Simulation summary

Calculations on the reaction Si (adatom) + In (top layer) → Si (top layer) + In (adatom) (incorporation of an adatom) on InAs(110) clean surface (slab model with a 1.57 nm² lateral cell) with rev-vdW-DF2//r2SCAN+rVV10 (remark: not checked against measurements) yield an incorporation energy E_inc, negative for favourable incorporation of -1.23 eV.